Relaxed structures from a DFT study of a Ga dangling bond (backed by two Sb and one O) near the interface of Al2O3 on Ga-terminated GaSb(001)

They can include metastable forms and reference structures, such as a clean host or a free molecule. Learned potentials proposed many of the starting structures, and made any amorphous part.

A reaction's end (Al62Ga48H3O105Sb40, net moment 1 μB), relaxed in r2SCAN:
258
Lattice="12.2634 0 0 0 12.2634 0 -0.6517 0.1208 28.6474" pbc="T T T"
Ga 0.911 3.002 -0.001
O 9.055 8.487 0.047
Ga 2.749 6.533 0.337
Ga 5.927 2.771 0.355
Ga 0.239 8.497 0.364
Ga 7.195 9.114 0.407
Ga 8.474 6.604 0.5
H 7.166 7.519 1.099
Sb 10.736 1.862 1.386
Sb 4.22 1.376 1.747
Sb 4.565 7.959 1.658
Sb 7.431 4.474 1.812
Sb 1.356 10.569 1.751
Sb 7.955 11.132 1.759
Sb 1.619 4.692 1.878
Sb 10.666 7.381 1.924
Ga 11.964 12.238 3.056
Ga 9.186 3.084 3.229
Ga 5.82 6.167 3.204
Ga 6.011 12.193 3.197
Ga 3.006 9.207 3.337
Ga 9.159 9.238 3.259
Ga 3.029 3.044 3.406
Ga -0.066 5.999 3.484
Sb 1.304 1.491 4.716
Sb 7.561 1.536 4.711
Sb 7.525 7.653 4.717
Sb 4.499 10.758 4.849
Sb 10.63 10.759 4.827
Sb 10.604 4.529 4.937
Sb 4.516 4.626 4.895
Sb 1.483 7.661 4.855
Ga 9.054 0.027 6.305
Ga 6.109 3.076 6.308
Ga 9.049 6.179 6.325
Ga -0.06 9.233 6.314
Ga 6.049 9.191 6.329
Ga 2.9 12.279 6.302
Ga -0.115 2.989 6.411
Ga 2.964 6.132 6.408
Sb 4.49 1.567 7.779
Sb 10.657 7.702 7.816
Sb 10.571 1.505 7.926
Sb 1.422 4.592 7.903
Sb 7.576 4.609 7.884
Sb 4.485 7.693 7.897
Sb 7.575 10.75 7.87
Sb 1.401 10.751 7.9
Ga 6.007 0.058 9.338
Ga 2.998 3.051 9.376
Ga 6.017 6.136 9.378
Ga -0.112 6.172 9.396
Ga 2.898 9.185 9.426
Ga 9.178 9.244 9.361
Ga 9.108 3.114 9.453
Ga -0.148 12.26 9.456
Sb 7.667 7.641 10.789
Sb 4.455 10.782 10.817
Sb 1.428 1.567 10.909
Sb 7.508 1.605 10.947
Sb 4.472 4.615 10.922
Sb 10.676 4.649 10.971
Sb 1.362 7.67 11.041
Sb 10.618 10.738 11.045
Ga 6.086 9.21 12.122
Ga 2.962 12.283 12.413
Ga 9.023 0.061 12.483
Ga -0.011 3.143 12.497
Ga 6.082 3.232 12.524
Ga 2.901 6.048 12.509
Ga 9.127 6.194 12.466
Ga -0.112 9.246 12.669
Sb 4.741 7.564 13.616
Sb 7.285 10.797 13.795
Sb 10.653 1.596 13.936
Sb 4.35 1.734 13.864
Sb 7.701 4.692 14.098
Sb 1.53 10.823 14.113
Sb 1.451 4.571 14.249
Sb 10.434 7.756 14.194
Ga 3.437 9.213 15.087
Ga 0.085 0.369 15.515
Ga 8.452 9.141 15.475
Ga 9.476 3.318 15.566
Ga 11.803 5.94 15.57
Ga 6.351 6.469 15.55
Ga 2.616 2.475 15.722
Ga 5.595 11.548 15.728
H 4.338 0.175 15.907
O 2.423 7.843 16.061
O 4.847 9.85 16.171
O 6.02 2.953 16.315
O 10.778 4.545 16.334
O 4.534 5.629 16.338
O 7.014 8.161 16.27
O 1.217 1.493 16.365
O -0.287 9.441 16.38
O 7.064 12.299 16.633
Al 0.91 8.32 16.864
O 9.087 10.282 16.917
O 8.756 2.321 16.966
Al 7.049 1.772 17.077
Al 3.449 6.771 17.065
O 11.413 12.158 17.121
Al 5.556 4.381 17.16
O 0.299 6.701 17.212
Al 10.844 10.48 17.17
O 6.875 5.561 17.262
O 3.338 2.443 17.5
Al 5.827 8.891 17.465
H 2.498 2.156 17.911
O 11.252 2.41 17.929
Al 11.488 4.112 17.899
O 4.3 8.068 17.956
Al 7.883 11.205 17.961
O 6.216 10.499 18.244
O 0.942 4.247 18.437
O 1.609 8.911 18.403
Al -0.019 0.918 18.541
Al 9.669 1.74 18.495
O 9.178 6.936 18.527
O 2.717 6.171 18.595
Al 7.568 6.422 18.614
O 6.327 1.768 18.696
O 4.83 4.019 18.733
O 8.517 0.353 18.772
O 4.031 0.341 18.944
Al 4.596 2.126 18.909
Al 0.789 6.028 18.862
O 6.631 7.923 18.905
O 11.152 10.101 18.88
O 1.096 11.718 18.926
O 11.222 5.361 19.11
Al 3.199 8.652 19.181
Al 0.613 10.104 19.232
O 1.468 1.738 19.386
Al 5.132 11.264 19.497
Al 3.748 5.059 19.59
O 8.369 10.095 19.647
O 8.748 2.716 19.66
O 3.586 10.274 19.741
Al 2.464 0.227 19.765
O 10.926 1.018 19.828
Al 10.266 6.636 19.795
Al 1.142 3.361 19.954
Al 7.532 1.303 20.071
O 7.435 5.43 20.123
Al 7.082 8.991 20.199
Al 9.998 9.884 20.154
O 0.684 6.961 20.332
O 2.592 4.184 20.606
O 10.169 8.237 20.643
O 6.074 0.161 20.684
O 4.111 2.16 20.711
O 4.754 5.972 20.728
O 5.818 10.028 20.774
Al 8.009 3.87 20.944
O 0.799 9.68 20.885
O 3.193 8.197 20.951
O 6.84 2.584 21.238
O -0.063 3.542 21.205
Al 10.236 1.777 21.318
O 2.617 11.759 21.44
O 8.786 0.691 21.48
Al 6.463 6.138 21.54
O 10.378 6.054 21.586
Al 3.304 10.069 21.612
Al 1.287 7.929 21.675
O 7.175 7.873 21.683
O 10.511 10.606 21.743
Al 5.453 1.752 21.82
O 9.54 3.435 21.832
Al 3.037 3.071 21.986
Al 10.921 4.466 21.981
Al 3.821 6.844 21.95
Al 6.17 11.251 22.079
O 1.739 1.822 22.18
Al 10.493 7.667 22.257
Al -0.079 10.152 22.337
O 7.289 4.87 22.475
Al 9.186 11.599 22.474
O 7.772 10.498 22.593
O 11.341 1.571 22.735
O 2.262 6.599 22.719
O -0.237 8.353 22.739
Al 1.948 0.261 22.866
O 2.136 9.321 22.865
O 4.628 10.577 22.851
O 5.182 6.586 23.042
O 6.089 0.588 23.098
Al 0.439 2.831 23.052
O 4.468 2.77 23.07
Al 7.678 8.789 23.165
O 1.972 3.907 23.257
O 0.484 11.553 23.319
O 9.271 7.987 23.504
O 11.6 4.262 23.573
O 9.857 12.113 23.982
O 3.264 0.458 24.084
Al 7.784 4.402 24.055
Al 2.062 5.439 24.091
Al 11.577 0.461 24.186
Al 4.226 11.252 24.417
Al 6.912 1.268 24.532
Al 3.98 2.042 24.588
O 8.047 2.701 24.587
O 9.156 5.31 24.64
Al 5.072 5.898 24.643
Al 1.915 9.109 24.574
O 0.528 1.777 24.747
O 6.889 9.01 24.709
Al 9.476 6.984 25.002
O 3.564 5.119 25.056
O 6.436 4.901 25.153
Al 11.343 4.944 25.184
O 2.977 10.327 25.204
O 7.605 12.099 25.191
O 0.807 5.574 25.307
O 2.3 7.579 25.35
O 0.361 9.116 25.431
O 5.437 1.634 25.502
O 11.073 6.749 25.601
Al 9.383 12.001 25.739
O 5.125 7.222 25.795
Al 6.982 10.478 25.836
O 5.334 11.306 25.8
O 11.269 11.818 25.838
O 3.001 2.641 25.882
Al 0.513 7.273 26.048
Al 9.165 2.94 26.101
O 10.738 3.662 26.207
O 8.609 7.828 26.205
Al 1.297 2.306 26.262
Al 6.754 7.806 26.322
Al -0.16 10.441 26.517
O 8.726 10.525 26.496
Al 3.57 7.496 26.607
O 9.181 1.262 26.704
Al 3.175 4.354 26.74
Al 5.146 0.503 26.896
Al 6.556 4.645 26.964
Al 3.01 10.5 26.977
O 7.885 3.485 27.248
O 1.413 3.832 27.248
O 6.399 9.313 27.179
Al 9.267 9.091 27.294
O 1.325 10.954 27.307
O 4.921 3.99 27.437
O 3.097 6.028 27.509
O 6.958 6.315 27.45
O 3.467 8.949 27.507
O 10.982 9.462 27.532
O 3.606 12.113 27.531
O 0.833 1.459 27.788
O 0.673 7.454 27.887
O 6.212 1.305 28.091
Ga 8.088 1.669 28.249
Ga 1.85 12.377 28.636

A reaction's end (Al62Ga48H3O105Sb40, net moment 1 μB), relaxed in r2SCAN:
258
Lattice="12.2634 0 0 0 12.2634 0 -0.6517 0.1208 28.6474" pbc="T T T"
Ga 0.903 3 0.017
O 9.045 8.47 0.045
Ga 2.505 12.254 0
Ga 2.747 6.531 0.34
Ga 5.93 2.763 0.361
Ga 0.238 8.498 0.37
Ga 7.174 9.095 0.419
Ga 8.481 6.595 0.505
H 7.186 7.5 1.131
Sb 10.753 1.854 1.384
Sb 4.583 7.942 1.65
Sb 7.975 11.121 1.739
Sb 4.237 1.359 1.756
Sb 7.45 4.457 1.811
Sb 1.373 10.559 1.754
Sb 1.63 4.69 1.883
Sb 10.679 7.368 1.927
Ga 11.99 12.236 3.058
Ga 9.209 3.073 3.233
Ga 5.845 6.155 3.2
Ga 9.181 9.234 3.249
Ga 6.046 12.177 3.199
Ga 3.036 9.203 3.334
Ga 3.047 3.039 3.396
Ga -0.046 5.998 3.491
Sb 1.335 1.487 4.71
Sb 7.594 1.517 4.714
Sb 7.551 7.642 4.705
Sb 10.657 10.75 4.816
Sb 10.633 4.515 4.939
Sb 4.535 4.609 4.882
Sb 1.517 7.652 4.853
Sb 4.54 10.736 4.851
Ga 6.123 3.053 6.29
Ga 9.073 6.169 6.313
Ga 6.075 9.148 6.342
Ga -0.027 9.232 6.301
Ga 2.948 12.28 6.282
Ga 9.094 12.274 6.31
Ga -0.085 2.973 6.412
Ga 2.989 6.109 6.402
Sb 4.525 1.555 7.79
Sb 7.593 4.584 7.849
Sb 10.687 7.694 7.793
Sb 10.621 1.479 7.931
Sb 1.451 4.575 7.906
Sb 4.525 7.624 7.912
Sb 7.604 10.727 7.859
Sb 1.458 10.751 7.864
Ga 9.207 9.223 9.346
Ga 6.049 12.293 9.338
Ga 3.028 3.042 9.389
Ga 9.114 3.092 9.407
Ga 6.043 6.043 9.41
Ga -0.097 6.161 9.378
Ga 2.938 9.167 9.375
Ga -0.054 12.254 9.448
Sb 7.697 7.594 10.76
Sb 4.494 10.734 10.789
Sb 1.49 1.558 10.945
Sb 7.565 1.576 10.938
Sb 10.642 4.647 10.915
Sb 4.541 4.505 11.004
Sb 1.398 7.678 10.988
Sb 10.701 10.71 10.993
Ga 6.139 9.177 12.078
Ga 9.169 0.077 12.414
Ga -0.022 3.177 12.428
Ga 2.982 6.103 12.426
Ga 3.053 12.259 12.409
Ga 9.112 6.155 12.461
Ga 6.083 3.02 12.647
Ga -0.096 9.203 12.653
Sb 4.756 7.626 13.638
Sb 7.512 10.71 13.673
Sb 10.715 1.618 13.956
Sb 4.523 1.375 14.122
Sb 1.412 4.72 14.089
Sb 7.677 4.67 14.111
Sb 1.507 10.834 14.066
Sb 10.431 7.728 14.192
Ga 2.15 2.278 14.783
Ga 3.45 9.33 15.07
Ga 5.772 11.644 15.382
Ga 6.34 6.5 15.545
Ga 8.495 9.122 15.477
Ga 0.106 0.341 15.568
Ga 9.479 3.334 15.561
Ga 11.809 5.958 15.555
O 2.418 7.922 16.024
O 4.854 10.119 16.099
O 6.976 8.236 16.236
O 1.365 1.485 16.281
O 6.037 2.999 16.32
O 10.839 4.523 16.316
O 4.469 5.644 16.321
O -0.314 9.474 16.394
O 7.005 0.09 16.608
Al 0.904 8.36 16.839
O 9.069 10.327 16.915
O 8.761 2.35 16.982
Al 3.439 6.84 17.022
Al 7.039 1.816 17.1
Al 5.496 4.408 17.135
H 2.561 1.753 17.204
O 0.34 6.719 17.186
Al 10.825 10.514 17.19
O 11.42 12.191 17.174
O 6.796 5.61 17.273
Al 5.811 9.005 17.409
O 3.247 2.402 17.584
H 2.723 3.218 17.656
Al 11.543 4.115 17.882
O 4.283 8.185 17.862
Al 7.847 11.255 17.932
O 11.268 2.424 18
O 6.209 10.543 18.266
O 1.013 4.261 18.43
O 1.594 8.924 18.397
Al 9.643 1.779 18.518
O 9.15 6.887 18.523
O 2.742 6.269 18.603
Al 7.518 6.447 18.624
Al -0.076 0.909 18.668
O 6.284 1.811 18.712
O 4.694 4.017 18.682
O 8.463 0.398 18.76
Al 0.807 6.068 18.848
O 3.992 0.36 18.944
O 6.602 7.966 18.879
O 11.137 10.122 18.894
Al 4.556 2.126 18.972
O 1.076 11.727 18.955
O 11.272 5.386 19.071
Al 3.192 8.657 19.165
Al 0.601 10.105 19.239
O 1.382 1.732 19.491
Al 5.102 11.283 19.502
Al 3.719 5.109 19.608
O 8.708 2.743 19.679
O 8.355 10.115 19.662
O 3.565 10.284 19.738
Al 2.429 0.26 19.794
Al 10.266 6.623 19.773
O 10.845 1.011 19.876
Al 1.122 3.382 19.983
Al 7.492 1.327 20.085
O 7.383 5.441 20.127
Al 7.052 9.021 20.183
Al 9.979 9.884 20.16
O 0.695 6.972 20.333
O 2.578 4.209 20.625
O 10.171 8.229 20.616
O 6.035 0.186 20.694
O 4.076 2.167 20.747
O 4.742 5.991 20.737
O 5.79 10.052 20.778
O 3.195 8.212 20.948
O 0.783 9.687 20.893
Al 7.974 3.892 20.961
O -0.092 3.567 21.219
O 6.801 2.607 21.254
Al 10.184 1.786 21.366
O 8.736 0.7 21.507
O 2.608 11.773 21.454
O 10.363 6.048 21.563
Al 6.446 6.158 21.555
Al 3.293 10.078 21.61
Al 1.278 7.941 21.681
O 7.15 7.893 21.672
O 10.487 10.6 21.752
Al 5.426 1.765 21.852
O 9.503 3.445 21.858
Al 3.009 3.097 22.022
Al 10.891 4.469 22.009
Al 3.813 6.868 21.964
Al 6.147 11.265 22.086
O 1.724 1.838 22.227
Al 10.476 7.665 22.237
Al -0.099 10.154 22.345
O 7.279 4.891 22.486
Al 9.161 11.596 22.481
O 7.745 10.505 22.599
O 2.254 6.615 22.727
O -0.256 8.352 22.736
O 11.315 1.587 22.758
Al 1.937 0.266 22.886
O 2.123 9.325 22.866
O 4.612 10.582 22.858
O 6.069 0.598 23.113
Al 0.419 2.844 23.084
O 4.446 2.785 23.097
O 5.173 6.593 23.051
Al 7.657 8.795 23.161
O 1.942 3.938 23.273
O 0.466 11.56 23.323
O 9.253 7.987 23.486
O 11.574 4.268 23.594
O 9.844 12.108 23.984
O 3.254 0.456 24.101
Al 7.778 4.405 24.063
Al 2.049 5.468 24.114
Al 11.561 0.464 24.199
Al 4.216 11.249 24.428
Al 6.903 1.268 24.548
Al 3.971 2.037 24.61
O 8.037 2.702 24.594
O 9.152 5.32 24.633
Al 1.907 9.105 24.576
Al 5.064 5.894 24.651
O 6.875 9.008 24.709
O 0.506 1.782 24.767
Al 9.464 6.995 24.992
O 3.554 5.12 25.064
O 6.429 4.899 25.16
Al 11.319 4.953 25.204
O 2.967 10.321 25.209
O 7.595 12.093 25.193
O 0.786 5.58 25.322
O 2.29 7.569 25.343
O 0.354 9.115 25.434
O 5.428 1.631 25.519
O 11.054 6.762 25.609
Al 9.37 11.994 25.743
O 5.115 7.22 25.8
Al 6.972 10.47 25.842
O 5.326 11.302 25.808
O 11.255 11.815 25.842
O 2.987 2.641 25.895
Al 9.15 2.933 26.118
Al 0.496 7.278 26.057
O 10.715 3.669 26.221
O 8.595 7.829 26.199
Al 1.285 2.307 26.279
Al 6.745 7.8 26.331
Al -0.17 10.44 26.522
O 8.716 10.518 26.5
Al 3.559 7.491 26.608
O 9.17 1.253 26.709
Al 3.165 4.351 26.751
Al 5.142 0.493 26.91
Al 6.547 4.64 26.974
Al 2.994 10.496 26.983
O 6.387 9.306 27.186
O 7.87 3.476 27.258
O 1.399 3.834 27.258
Al 9.258 9.084 27.298
O 1.313 10.957 27.308
O 4.912 3.985 27.446
O 3.089 6.026 27.51
O 6.95 6.31 27.457
O 3.447 8.943 27.508
O 10.974 9.459 27.536
O 3.599 12.104 27.537
O 0.834 1.457 27.805
O 0.67 7.456 27.891
O 6.21 1.292 28.099
Ga 8.087 1.645 28.267

A reaction's end (Al62Ga48H3O105Sb40, net moment 1 μB), relaxed in r2SCAN:
258
Lattice="12.2634 0 0 0 12.2634 0 -0.6517 0.1208 28.6474" pbc="T T T"
O 9.062 8.478 0.045
Ga 2.758 6.532 0.341
Ga 5.934 2.764 0.362
Ga 0.245 8.494 0.371
Ga 7.197 9.103 0.403
Ga 8.478 6.598 0.498
H 7.171 7.513 1.102
Sb 10.738 1.862 1.395
Sb 4.217 1.371 1.748
Sb 4.568 7.961 1.658
Sb 7.956 11.126 1.747
Sb 7.431 4.473 1.816
Sb 1.354 10.572 1.754
Sb 1.604 4.694 1.865
Sb 10.665 7.377 1.925
Ga 11.962 12.241 3.057
Ga 9.184 3.083 3.233
Ga 5.816 6.167 3.202
Ga 6.013 12.181 3.19
Ga 3.007 9.211 3.334
Ga 9.156 9.234 3.251
Ga 3.013 3.049 3.386
Ga -0.07 5.994 3.483
Sb 1.296 1.504 4.71
Sb 7.556 1.528 4.703
Sb 7.517 7.655 4.712
Sb 1.482 7.66 4.844
Sb 10.62 10.761 4.817
Sb 10.599 4.529 4.939
Sb 4.497 4.625 4.878
Sb 4.505 10.752 4.852
Ga 2.915 0.043 6.275
Ga 6.088 3.07 6.278
Ga 9.038 6.18 6.314
Ga -0.064 9.235 6.29
Ga 6.038 9.169 6.344
Ga 9.044 12.284 6.302
Ga -0.132 2.986 6.419
Ga 2.953 6.13 6.399
Sb 4.491 1.582 7.785
Sb 7.545 4.604 7.849
Sb 10.642 7.716 7.791
Sb 1.41 10.774 7.839
Sb 10.547 1.5 7.931
Sb 1.409 4.598 7.899
Sb 4.481 7.653 7.915
Sb 7.556 10.752 7.868
Ga 6.008 0.07 9.349
Ga 9.161 9.244 9.347
Ga 2.999 3.08 9.376
Ga 9.037 3.103 9.432
Ga 6 6.069 9.408
Ga -0.138 6.183 9.371
Ga 2.902 9.225 9.364
Ga -0.126 12.256 9.412
Sb 7.647 7.623 10.761
Sb 4.437 10.796 10.803
Sb 1.436 1.563 10.874
Sb 10.591 4.675 10.907
Sb 7.471 1.614 10.998
Sb 4.493 4.542 11.007
Sb 1.329 7.75 10.956
Sb 10.64 10.745 10.993
Ga 6.097 9.232 12.074
Ga 9.117 0.111 12.431
Ga -0.072 3.146 12.364
Ga 2.958 6.206 12.371
Ga 2.933 12.282 12.405
Ga 9.044 6.159 12.471
Ga 5.945 3.038 12.738
Ga -0.166 9.236 12.656
Sb 4.731 7.675 13.627
Sb 7.444 10.762 13.686
Sb 10.69 1.665 13.944
Sb 1.263 4.853 13.877
Sb 7.627 4.67 14.134
Sb 1.457 10.84 14.077
Sb 4.26 1.425 14.177
Sb 10.367 7.751 14.176
Ga 3.429 9.358 15.087
Ga 5.69 11.727 15.387
Ga 0.06 0.362 15.543
Ga 11.772 6.004 15.549
Ga 8.437 9.145 15.477
Ga 9.469 3.365 15.578
Ga 6.3 6.507 15.561
O 2.399 7.93 16.008
Ga 2.574 2.394 16.102
O 4.813 10.172 16.114
H 2.422 3.924 16.179
O 6.926 8.246 16.232
O 6.108 3.044 16.274
O 10.806 4.587 16.311
O 4.501 5.687 16.287
O -0.338 9.459 16.372
O 6.965 0.109 16.61
O 1.163 1.328 16.654
Al 0.894 8.371 16.844
O 9.036 10.304 16.91
O 8.779 2.332 16.962
Al 3.427 6.846 17.001
Al 7.055 1.838 17.098
Al 5.487 4.403 17.114
O 11.329 12.169 17.101
O 0.331 6.723 17.168
Al 10.799 10.493 17.187
O 6.78 5.608 17.294
O 3.803 1.802 17.379
Al 5.79 9.016 17.43
H 3.646 0.849 17.457
O 4.267 8.187 17.836
O 11.274 2.471 17.881
Al 11.51 4.164 17.886
Al 7.837 11.261 17.921
O 6.214 10.54 18.283
Al 0.107 1 18.395
O 1.589 8.925 18.397
Al 9.726 1.736 18.48
O 0.96 4.308 18.468
O 9.114 6.962 18.541
O 4.591 3.949 18.584
O 2.743 6.292 18.594
Al 7.502 6.452 18.632
O 8.518 0.373 18.736
O 6.362 1.832 18.736
Al 0.777 6.085 18.856
O 6.571 7.962 18.898
O 11.155 10.115 18.886
O 1.127 11.743 18.916
Al 4.632 2.086 18.997
O 11.216 5.435 19.063
O 4.04 0.283 19.152
Al 3.181 8.591 19.175
Al 0.621 10.139 19.237
O 1.509 1.779 19.433
Al 3.706 5.076 19.563
Al 5.148 11.216 19.587
O 8.795 2.718 19.658
O 8.378 10.1 19.669
O 10.987 1.057 19.761
Al 10.219 6.649 19.79
O 3.623 10.187 19.781
Al 2.416 0.271 19.852
Al 1.163 3.39 19.967
Al 7.579 1.306 20.084
O 7.422 5.419 20.12
Al 7.096 8.993 20.196
Al 10.007 9.896 20.166
O 0.7 6.961 20.349
O 2.601 4.218 20.641
O 10.183 8.242 20.642
O 6.129 0.167 20.718
O 4.766 5.937 20.696
O 4.173 2.219 20.762
O 5.858 10.027 20.829
Al 8.05 3.87 20.947
O 0.811 9.684 20.886
O 3.181 8.14 20.957
O -0.046 3.562 21.216
Al 10.297 1.78 21.271
O 6.895 2.583 21.27
O 8.847 0.685 21.447
O 2.599 11.732 21.477
O 10.372 6.049 21.577
Al 6.473 6.125 21.55
Al 3.308 10.046 21.622
Al 1.308 7.92 21.687
O 7.192 7.863 21.683
O 9.573 3.426 21.836
O 10.533 10.605 21.76
Al 5.505 1.771 21.865
Al 3.816 6.786 21.936
Al 3.067 3.09 22.015
Al 10.935 4.472 22
Al 6.202 11.261 22.117
O 1.783 1.82 22.199
Al 10.511 7.664 22.251
Al -0.057 10.147 22.344
O 7.334 4.877 22.482
Al 9.215 11.613 22.478
O 7.804 10.51 22.627
O 11.383 1.557 22.712
O 2.269 6.579 22.741
O -0.221 8.347 22.744
Al 1.959 0.258 22.903
O 2.148 9.302 22.872
O 4.638 10.588 22.862
O 5.185 6.535 23.023
O 6.12 0.597 23.133
Al 0.46 2.829 23.051
O 4.5 2.784 23.112
Al 7.699 8.789 23.162
O 1.986 3.902 23.283
O 0.496 11.542 23.345
O 9.289 7.979 23.503
O 11.614 4.257 23.589
O 9.856 12.151 23.992
O 3.28 0.457 24.111
Al 7.812 4.395 24.062
Al 2.069 5.435 24.117
Al 11.586 0.463 24.186
Al 4.234 11.244 24.432
Al 6.931 1.271 24.571
Al 4 2.038 24.615
O 8.069 2.699 24.61
Al 5.084 5.877 24.64
Al 1.925 9.096 24.581
O 9.188 5.299 24.653
O 6.902 9.001 24.706
O 0.537 1.772 24.751
Al 9.493 6.98 25
O 3.575 5.11 25.074
O 6.456 4.893 25.155
Al 11.347 4.94 25.2
O 2.983 10.317 25.211
O 7.614 12.101 25.23
O 0.813 5.566 25.329
O 2.308 7.566 25.358
O 0.373 9.105 25.439
O 5.452 1.631 25.534
O 11.083 6.748 25.616
O 5.135 7.212 25.781
Al 6.996 10.468 25.839
O 5.344 11.295 25.812
O 11.277 11.807 25.838
Al 9.396 11.998 25.751
O 3.012 2.632 25.904
Al 9.182 2.934 26.127
Al 0.521 7.268 26.06
O 10.757 3.657 26.235
O 8.616 7.813 26.204
Al 1.305 2.302 26.267
Al 6.763 7.796 26.313
Al -0.151 10.433 26.519
O 8.746 10.506 26.487
Al 3.585 7.482 26.607
O 9.199 1.255 26.728
Al 3.185 4.346 26.754
Al 5.158 0.487 26.914
Al 6.567 4.636 26.968
Al 3.017 10.488 26.985
O 6.409 9.3 27.176
O 7.895 3.478 27.265
O 1.421 3.827 27.256
Al 9.278 9.076 27.292
O 1.332 10.944 27.314
O 4.933 3.983 27.445
O 3.111 6.021 27.52
O 6.961 6.309 27.451
O 3.481 8.936 27.507
O 10.992 9.453 27.536
O 3.615 12.098 27.544
O 0.83 1.453 27.789
O 0.683 7.453 27.898
O 6.219 1.294 28.112
Ga 8.095 1.655 28.266
Ga 0.245 3.123 28.635
Ga 1.851 12.373 28.636
